Cd3Ir2Sc3 (space group P-62m, no. 189) / HSE / enthalpy of formation: -0.67 eV per atom
SiC (space group P3m1, no. 156) / WC (remark: doubtful: it includes the strain energy of another functional's geometry) / enthalpy of formation: 0.49 eV per atom; vs measured: SiC (phase not stated): formation enthalpy -65.3 kJ/mol, or -0.338 eV/atom (298 K, marked uncertain)
EuZn2Sb2 (space group P-3m1, no. 164) / r²SCAN / enthalpy of formation: -0.60 eV per atom
NbSn2Se5S (space group Cm, no. 8) / r²SCAN+D3(BJ) / enthalpy of formation: -0.60 eV per atom
AlWTi2 (space group P4/mmm, no. 123) / DFT-LDA / enthalpy of formation: -0.31 eV per atom
Ru2Si (space group Fm-3m) / HSE (remark: doubtful: it includes the strain energy of another functional's geometry) / enthalpy of formation: -0.14 eV per atom
Al3AuY4 (space group Pmm2, no. 25) / BEEF-vdW / enthalpy of formation: -0.51 eV per atom
ScMnO3 (space group P21/c) / r²SCAN (remark: not the ground state) / enthalpy of formation: -2.97 eV per atom
Mn2Ag5Ga (space group P2/m) / PET-OMat-S (machine-learned potential) / enthalpy of formation: 0.12 eV per atom
Sc4Te3Se (space group Cmmm, no. 65), Imma ordering, 42% unlike pairs / MS-B86bl (remark: doubtful: it includes the strain energy of another functional's geometry) / enthalpy of formation: -1.24 eV per atom
SnGeSc4Se8 (space group R3m, no. 160) / r²SCAN / enthalpy of formation: -1.40 eV per atom
NbZr4N4 (space group I4/m, no. 87) / RPA@r²SCAN / enthalpy of formation: -1.59 eV per atom
In3PAs2 (space group Immm, no. 71) / r²SCAN+D4 / enthalpy of formation: -0.14 eV per atom
Al4Pd2CaSrSi2 (space group C2, no. 5) / r²SCAN-L (remark: doubtful: it includes the strain energy of another functional's geometry) / enthalpy of formation: -0.57 eV per atom
RhTi2 (space group I4/mmm, no. 139) / BEEF-vdW / enthalpy of formation: -0.62 eV per atom
SnZrSi6C4Ge4 (space group Amm2, no. 38) / optB86b-vdW (remark: doubtful: it includes the strain energy of another functional's geometry) / enthalpy of formation: 0.22 eV per atom
fluorite-type GeO2 / MACE-MPA-0 (machine-learned potential) (remark: doubtful: it includes the strain energy of another functional's geometry) / enthalpy of formation: -1.21 eV per atom; vs measured: GeO2 (phase not stated): formation enthalpy -551 kJ/mol (298 K)
Ni4Ru2WMoSi10 (space group C2, no. 5) / GGA-PBEsol / enthalpy of formation: -0.32 eV per atom
Al5Co (space group P-62m, no. 189) / SevenNet-0 (machine-learned potential) / enthalpy of formation: -0.17 eV per atom
1T-TiTe2 / PET-OMat-S (machine-learned potential) (remark: doubtful: it includes the strain energy of another functional's geometry) / enthalpy of formation: -0.70 eV per atom; vs measured: formation enthalpy -50.9 kcal/mol
Al2Zn2Ti2Hf (space group C2/m, no. 12) / HSE (remark: doubtful: it includes the strain energy of another functional's geometry) / enthalpy of formation: -0.31 eV per atom
CaPdAl4 (space group Cmcm) / GGA-PBEsol / enthalpy of formation: -0.50 eV per atom
berndtite (SnS2) (space group P-3m1, no. 164) / r²SCAN (remark: doubtful: it includes the strain energy of another functional's geometry) / enthalpy of formation: -0.50 eV per atom; vs measured: formation enthalpy -153.6 kJ/mol (hexagonal, 298.15 K)
Ni4PdPtCo2 (space group Pmm2, no. 25) / MACE-MPA-0 (machine-learned potential) / enthalpy of formation: 0.01 eV per atom
In2Au5Ni (space group Pmm2, no. 25) / r²SCAN / enthalpy of formation: -0.10 eV per atom
PtSnS4 (space group C2/m, no. 12) / vdW-DF2 / enthalpy of formation: -0.52 eV per atom
Zn2CdS3 (space group P3m1, no. 156) / GGA-PBEsol / enthalpy of formation: -0.72 eV per atom
Al6N5P (space group R3, no. 146) / PET-OMAD-S (machine-learned potential) / enthalpy of formation: -1.18 eV per atom
Pb2SeTe (space group Imma, no. 74) / r²SCAN+SOC (remark: doubtful: it includes the strain energy of another functional's geometry) / enthalpy of formation: -0.52 eV per atom
RhK3ClF5 (space group Cm, no. 8) / HSE / enthalpy of formation: -2.36 eV per atom
C7H7FO4 (space group P-1, no. 2) / DFT-LDA (remark: doubtful: it includes the strain energy of another functional's geometry) / enthalpy of formation: -0.74 eV per atom
Sc2ZnGeO5 (space group P3m1) / rev-vdW-DF2 / enthalpy of formation: -2.48 eV per atom